Computed values

When monoclinic Ba-Zn compound BaZn₂ (C2/m, #12) is calculated with r2SCAN meta-GGA, the distance between nearest zinc atoms is 2.54 Å and the minimum Ba–Zn interatomic distance is 3.36 Å.